Calculated properties

| crystal | system | theory | r(Al–P_leaving) [Å] |
|---|---|---|---|
| first intermediate in the aqueous oxidation of the Al-P bond of AlCl₂(H₂O)-PH₂ (a cluster model of AlP) by H₂O₂ | 3 further explicit waters, etchant at 1 mol/L, multistep oxidation; at this point: with the bond whole and no new group other than water on the metal | B3LYP-D4/C-PCM | 2.600 |